First-principles data

Within SevenNet-l3i5 (machine-learned potential), trigonal Co₉NbTa₂ (P3̄m1) is found to have a formation energy of -0.23 eV/atom. Within MACE-MPA-0 (machine-learned potential), a two-dimensional crystal of ZrNbS₂Te₂ (in-plane εxx = εyy = -1.2%) is found to have an energy relative to the unstrained cell of 2.498 meV/atom and a mean in-plane stress, positive in tension of -0.911 N/m. Within PBE+D3(BJ), rhombohedral WSSe (R3m) is found to have a volume of 18.5 Å³/atom. orthorhombic Te₂SO₉ (Cmmm) was studied in HSE06, where its calculated band gap equals 0.00 eV. InGaAl2O6 (R3) (-1% biaxial strain in the (10-10) plane) was studied in PBE, where its lattice constant c equals 13.44 Å, its density equals 5.553 g/cm³, its mean distance to the nearest neighbour equals 1.929 Å, its shortest distance from O to its first shell of neighbours equals 1.886 Å, its longest distance from O to its first shell of neighbours equals 2.307 Å and its strain normal to the (10-10) plane equals 0.769 %. Si6Ge5C (Cm) (+5.4% shear strain between [001] and [010]) was studied in HSEsol, where its calculated band gap equals 0.58 eV. Within HSE06, cubic CdMg₃O₄ (Pm3̄m) is found to have a calculated band gap of 2.70 eV. rhombohedral Ga₂In₃P₄As (R3m) was studied in PBE, where its volume equals 24.8 Å³/atom. Co2Ag3Cu11 (P3m1) was studied in vdW-DF, where its density of states within about 0.4 eV of the Fermi level equals 0.464 states/eV per atom, its spin polarisation near the Fermi level equals -36.66 % and its largest spin moment on one atom equals 1.589 μB. Within vdW-DF, cubic Hf₃GeO₈ (P4̄3m) ((111) plane strained biaxially by +2%) (remark: doubtful) is found to have a hole mass (harmonic mean over directions) of 2.012 m_e. Within PBEsol, rhombohedral ZrAgS₂ (R3m) is found to have a density of states within about 0.2 eV of the Fermi level of 0.390 states/eV per atom and a mean Fermi velocity of 4.810 10⁵ m/s. BaAl2 (Fd-3m) was studied in PW91, where its calculated band gap equals 0.00 eV.